Computed values

compound, space group, case, method, result
CuFe2O4, P4_122, -, r2SCAN+U, volume per atom 10.6 Å3/atom
Mo2OF4, Cc, -, r2SCAN+U, formation enthalpy -2.52 eV/atom
Y7O7Te2Cl2F, R3m, -, r2SCAN+rVV10, mass per unit volume 5.24 g/cm³; signed distance to the hull of all other phases (positive above) 62 meV atom⁻¹; E_coh 6.56 eV/atom
NiSi9, I-4, -, "the learned potential PET-OMATPES, at its own relaxed structure and not DFT's", volume after relaxation with a machine learning potential 19.35 Å3/atom; formation energy ΔE_f with structures relaxed and evaluated by a machine-learned interatomic potential 0.178 eV/atom; energy relative to competing phases from a machine-learning potential at its own optimized geometries 281 meV atom⁻¹
AgPtAuO2, Cmc2_1, -, DFT-r2SCAN, magnetic moment per atom 0.00 μ_B/atom
NbSeF2, P4/nmm, -, r2SCAN+rVV10, volume per atom 19.7 Å3/atom
takedaite (Ca3(BO3)2), -, -, PBE0, calculated E_gap 7.41 eV
GeTa4W4S16, C2/m, no spin, r2SCAN+rVV10, formation enthalpy -1.00 eV/atom
V2MnCo3Si2, Pn-3m, -, DFT-r2SCAN, mass per unit volume 7.28 g/cm³; signed distance to the hull of all other phases (positive above) 56 meV atom⁻¹; electronic density of states at the Fermi level N(E_F) 0.52 per eV per atom
MnHfO3, R-3, -, DFT-r2SCAN, bulk modulus K 161 GPa
NiMnSc2O6, P21/c, -, r2SCAN+U, volume per atom 9.9 Å3/atom
PdF4, C2, -, r2SCAN+rVV10, formation enthalpy -1.38 eV/atom